Calculated properties

r2SCAN gives Fe5Pd (Cmmm) a ΔE_f of -0.02 eV/atom. r2SCAN predicts that intermetallic Fe2Zn3 (I4/mmm, No. 139) has a ratio of the second-largest to the largest principal plasma energy of 1, a solar absorptance α_s (flat surface) of 34 %, a visible light transmittance of a film 10 nm thick of 30 %, a plasmonic figure of merit −ε′/ε″ at 633 nm of 0.41, a R at 633 nm of 60 % and a difference in %R between polarizations (λ = 633 nm) of 7 points. r2SCAN gives the lanthanum ruthenium silicide LaRuSi3 (I4mm, No. 107) a phonon-limited resistivity at 300 K along the most conductive direction (r2SCAN) of 20.63 μΩ-cm, a ρ_max/ρ_min over crystal directions in r2SCAN of 1.55, a r2SCAN electron-phonon resistivity at 77 K in the Ziman approximation of 3.36 μΩ-cm, a temperature coefficient of resistivity (TCR) due to electron-phonon scattering at 300 K, calculated with r2SCAN of 0.382 % per K, an electron transport lifetime τ_tr at 300 K (Drude model, r2SCAN) of 9.9 fs and an unscreened plasma frequency ω_p from the r²SCAN functional of 4.28 eV. r2SCAN gives intermetallic CaHf2Ir3 (P4/mmm, No. 123) a ΔE_f of -0.87 eV/atom. r2SCAN+rVV10 gives chalcopyrite CuBS2 a net magnetization of 0.00 μB per atom. r2SCAN gives an intermetallic MnGaAl2(100) slab (P42/mnm, No. 136) a specific surface energy of 1.46 J/m². r2SCAN predicts that a (101) slab of calcium cadmium oxide CaCd3O4 (Imm2, No. 44) has a specific surface energy of 0.84 J/m². r2SCAN predicts that lithium cyanide (Pnma, No. 62) has a ΔE_f of -0.33 eV/atom. Experiment gives it a formation enthalpy of -121 kJ/mol. r2SCAN with the gap of HSE06, with independent particles gives the magnesium cadmium zinc telluride MgCd2ZnTe4 (I-4, No. 82) (gap: HSE06, wavelength: 248, period: 100, width: 30, height: 250) a Re(ñ) of the film at 248 nm of 3.09 and a k_film(248 nm) of 1.92. Boltzmann transport at a constant relaxation time (r2SCAN's bands fitted to HSE06's, with spin-orbit coupling) predicts that InSbSe4 (P2/m, No. 10) (temperature: 900, bands: hse06) has a S (undoped, T = 900 K) of -35 uV/K. r2SCAN+rVV10 gives the strontium selenide Sr4Se3 (R-3m, No. 166) a mass density of 4.05 g cm⁻³, a formation energy with respect to competing phases of 44 meV per atom, a cohesive energy of 4.26 eV/atom and a D(E_F) of 0.19 per eV per atom. r2SCAN+rVV10 predicts that a (110) slab of hafnium telluride HfTe4 (P4/mcc, No. 124) has an electron work function of 4.55 eV.